Simulation summary

ωB97M-V//ωB97X-D3(BJ) predicts that the loss of neutral Te from gas-phase Te(NH2)⁺ to give NH2⁺ (remark: not checked against measurements; a ground state's spin is unsure) has a fragmentation energy at 0 K of 5.19 eV.